DFT results

free-standing wz-ZnO(11-20) (bulk space group P6_3mc, thickness of 10 cation layers), H2O coverage of 4 per 29 Å² on each side
functional: one-shot HSE06 on r2SCAN+rVV10 orbitals and geometries
remark: not checked against measurements; some molecules are loosely bound and turn easily; sensitive to the arrangement of H
ΔIP vs. bare film (bulk VBM reference, mean of both surfaces): 0.14 eV

slab model of the tetragonal ZrO2 (101) surface (P42/nmc, free-standing, 3 cation layers), Miller indices referred to a 3.6 × 3.6 × 5.2 Å cell, 4 H2O adsorbed per 45 Å² surface cell on each side
functional: one-shot HSE06 on r2SCAN+rVV10 orbitals and geometries
remark: not checked against measurements; sensitive to the arrangement of H
ΔIP vs. bare film (bulk VBM reference, mean of both surfaces): -1.68 eV

slab model of the tetragonal HfO2 (110) surface (P42/nmc, free-standing, 6 cation layers), reference cell for hkl: 3.6 × 3.6 × 5.2 Å, O → NH substitutions per face: 2 per 26 Å²
functional: HSE06 on r2SCAN+rVV10 geometries
remark: not checked against measurements; it may have no barrier to the lower form; the bare film was held to its symmetry; sensitive to the arrangement of H; only metastable
ΔIP vs. bare film (bulk VBM reference, mean of both surfaces): -1.78 eV

6-cation-layer unsupported (112) slab of anatase TiO2 (space group I41/amd), NH3 coverage of 1 per 29 Å² on each side
functional: one-shot HSE06 on r2SCAN+rVV10 orbitals and geometries
remark: not checked against measurements; sensitive to the arrangement of H
ΔIP vs. bare film (bulk VBM reference, mean of both surfaces): -1.91 eV

substrate-free Hf0.5Zr0.5O2 film 8 cation layers thick, cut parallel to the (011) plane of the monoclinic P21/c crystal, Hf planes alternating with Zr planes, H2O coverage: 3 per 38 Å² cell on each face
functional: one-shot HSE06 on r2SCAN+rVV10 orbitals and geometries
remark: not checked against measurements; sensitive to the arrangement of H
ΔIP vs. bare film (bulk VBM reference, mean of both surfaces): -0.37 eV

cubic MgO (110) slab model (rock salt, Fm-3m, 10 cation layers, no substrate), 2×2 surface unit cell, area 50 Å², HCl adsorbed on both sides, 2 on each
functional: one-shot HSE06 on r2SCAN+rVV10 orbitals and geometries
remark: not checked against measurements; sensitive to the arrangement of H
ΔIP vs. bare film (bulk VBM reference, mean of both surfaces): 2.17 eV

isolated slab of 4 cation layers cleaved from bulk rutile SnO2 (P42/mnm) along the (110) plane, 2×1 surface unit cell, area 43 Å², NH3 adsorbed on both sides, 1 on each
functional: one-shot HSE06 on r2SCAN+rVV10 orbitals and geometries
remark: not checked against measurements; sensitive to the arrangement of H
ΔIP vs. bare film (bulk VBM reference, mean of both surfaces): -1.98 eV

unsupported 8-cation-layer slab model of the (01-12) surface of α-Al2O3 (corundum, R-3c), Miller indices referred to a 4.8 × 4.8 × 13.0 Å cell, 1 HF adsorbed per 24 Å² surface cell on each side
functional: one-shot HSE06 on r2SCAN+rVV10 orbitals and geometries
remark: not checked against measurements; sensitive to the arrangement of H
ΔIP vs. bare film (bulk VBM reference, mean of both surfaces): 1.41 eV

a free-standing (10-10) film of 6 cation layers cut from wurtzite (P63mc) GaN, 2×1 cell, with 1 H2O taken up on each face per 33 Å² cell
functional: one-shot HSE06 on r2SCAN+rVV10 orbitals and geometries
remark: not checked against measurements; sensitive to the arrangement of H
ΔIP vs. bare film (bulk VBM reference, mean of both surfaces): -1.53 eV

isolated slab of 4 cation layers cleaved from bulk rutile GeO2 (P42/mnm) along the (110) plane, 2×1 supercell, 2 × (NH substituted for O) per 36 Å² cell on each surface
functional: one-shot HSE06 on r2SCAN+rVV10 orbitals and geometries
remark: not checked against measurements; sensitive to the arrangement of H
ΔIP vs. bare film (bulk VBM reference, mean of both surfaces): -2.11 eV